Computed values

Mo$_2$Al$_3$ [I4/mmm], -1.2% (001) biaxial strain by AM05 -> density of states within about 0.2 eV of the Fermi energy 0.545 states/eV per atom
CrRh4 [I4/m], -1% biaxial strain in the (001) plane by GGA-PBEsol -> density of states within about 0.2 eV of the Fermi energy 1.105 states/eV per atom, DOS spin polarization near E$_F$ 11.07 %, largest local magnetic moment (spin contribution) 1.481 μB, ΔE vs. the undeformed cell 3.655 meV atom⁻¹, mean in-plane stress σ$_∥$ (positive = tensile) -4.419 GPa
TbMnSb$_2$ [P4/nmm] by GGA-PBEsol -> density of states within about 0.2 eV of the Fermi energy 2.290 states/eV per atom, DOS spin polarization near E$_F$ -62.87 %, largest local magnetic moment (spin contribution) 5.805 μB
TaNi$_6$Cd [P4/mmm] by LDA (VWN) -> density of states within about 0.2 eV of the Fermi energy 0.878 states/eV per atom
Ta$_2$WGe$_2$ [P4/mbm], +3% (001) biaxial strain by LDA (VWN) -> density of states within about 0.2 eV of the Fermi energy 0.615 states/eV per atom
Po [R-3m] by HSE -> density of states within about 0.2 eV of the Fermi energy 0.518 states/eV per atom, Fermi-surface average of v$_F$ 17.96 10⁵ m/s
TiNb$_5$Ir$_2$ [P$\bar{4}$m2] by N12 -> density of states within about 0.2 eV of the Fermi energy 0.660 states/eV per atom
Zr$_2$PtIr$_3$Si$_4$ [P$\bar{4}$m2] by SCAN -> density of states within about 0.2 eV of the Fermi energy 0.293 states/eV per atom
Pd2Si [P-62m], -1.5% uniaxial strain along [11-20] by r²SCAN -> density of states within about 0.2 eV of the Fermi energy 0.205 states/eV per atom, ΔE vs. the undeformed cell 0.917 meV atom⁻¹, uniaxial stress (+ tensile, − compressive) -1.568 GPa
Tl2WF6 [P-3m1] by AM05 -> density of states within about 0.2 eV of the Fermi energy 1.668 states/eV per atom
PdNi$_3$Au$_3$In$_3$ [P3m1], -2.4% (0001) biaxial strain by r²SCAN -> density of states within about 0.2 eV of the Fermi energy 0.481 states/eV per atom, ΔE vs. the undeformed cell 14.47 meV atom⁻¹, mean in-plane stress σ$_∥$ (positive = tensile) -5.649 GPa
PtGe [P6$_3$/mmc] by LAK -> density of states within about 0.2 eV of the Fermi energy 0.414 states/eV per atom, Fermi-surface average of v$_F$ 8.327 10⁵ m/s
ZrMoSe$_4$ [Cm] by rVV10 -> density of states within about 0.2 eV of the Fermi energy 0.643 states/eV per atom
Ni7Sb [P-6m2] by AM05 -> density of states within about 0.2 eV of the Fermi energy 1.578 states/eV per atom, DOS spin polarization near E$_F$ -53.03 %, largest local magnetic moment (spin contribution) 0.578 μB
SnGe [P6$_3$/mmc] by GGA-PBEsol (remark: doubtful: it relaxed to a cell whose proportions differ from the given one's by over 8%) -> density of states within about 0.2 eV of the Fermi energy 0.526 states/eV per atom, Fermi-surface average of v$_F$ 10.54 10⁵ m/s, E − E(Amm2) 37.52 meV atom⁻¹
Hf$_3$Ge$_2$ [P4/mbm] by rSCAN -> density of states within about 0.2 eV of the Fermi energy 0.622 states/eV per atom
Ni$_2$GeSi [P4/nmm] by LDA -> density of states within about 0.2 eV of the Fermi energy 0.292 states/eV per atom
FePt$_2$Zn [P4/mmm], (001) plane strained biaxially by +2.4%, remaining dimensions unchanged by BLYP -> density of states within about 0.2 eV of the Fermi energy 0.475 states/eV per atom, Fermi-surface average of v$_F$ 5.386 10⁵ m/s, DOS spin polarization near E$_F$ -47.92 %, largest local magnetic moment (spin contribution) 3.072 μB
YRh$_2$B$_2$C [I4/mmm] by GGA-PBEsol -> density of states within about 0.2 eV of the Fermi energy 0.340 states/eV per atom
Ti$_5$WMn$_4$ [P4/mmm], at a pressure of 12 GPa by r²SCAN -> density of states within about 0.2 eV of the Fermi energy 1.012 states/eV per atom
MoCoNi2Si5 [Imm2] by LDA -> density of states within about 0.2 eV of the Fermi energy 0.552 states/eV per atom
Ti$_2$CuAl$_2$ [I4mm], -2% (001) biaxial strain by r²SCAN -> density of states within about 0.2 eV of the Fermi energy 0.629 states/eV per atom, ΔE vs. the undeformed cell 6.426 meV atom⁻¹, mean in-plane stress σ$_∥$ (positive = tensile) -3.228 GPa
MoAg$_4$ [I4/mmm], lattice fixed to that of MoPt$_4$ by vdW-DF-cx (remark: doubtful) -> density of states within about 0.2 eV of the Fermi energy 0.408 states/eV per atom
NbMoIr$_2$Co$_4$ [Cmmm] by OFR2 -> density of states within about 0.2 eV of the Fermi energy 0.662 states/eV per atom, DOS spin polarization near E$_F$ 10.02 %, largest local magnetic moment (spin contribution) 0.459 μB